With harmonic transition-state theory on r2SCAN+rVV10//rev-vdW-DF2, we obtain for the surface reaction NH3_ads → NH2_ads + H_ads on Ir(111) with 1.9 × 10¹⁴ cm⁻² of preadsorbed CH2CHCH2 (surface cell area 1.03 nm²) (remark: the same calculation in rev-vdW-DF2 missed its lab check on clean surfaces' barriers) a 200 °C forward rate constant, log10(k/s⁻¹) of 1.2, a 300 °C forward rate constant, log10(k/s⁻¹) of 3.2, a 400 °C forward rate constant, log10(k/s⁻¹) of 4.6 and a log10 of the reverse rate constant in s⁻¹ at 300 °C, per site at unit coverages of 4.7.